{"formula": "IrCuZn4", "sg": "P4/mmm", "xc": "PBEsol", "frequency of the lowest Γ-point optical mode (negative values denote imaginary frequencies) [cm⁻¹]": 43.57, "phonon-limited basal-plane resistivity at 300 K [μΩ·cm]": 18.43, "phonon-limited electrical resistivity ρc at 300 K [μΩ·cm]": 17.34, "dimensionless electron–phonon coupling λel-ph": 0.564, "mean free path of electrons at 300 K [nm]": 7.078}
{"formula": "WVC2", "sg": "Amm2", "xc": "PET-OMat-S (machine-learned potential)", "frequency of the lowest Γ-point optical mode (negative values denote imaginary frequencies) [cm⁻¹]": 170.3}